DFT results

CaLa2Zn (P4/mmm, No. 123), neutral La monovacancy, 32 atoms per supercell by optPBE-vdW → density of states within about 0.4 eV of the Fermi level 1.299 states/eV per atom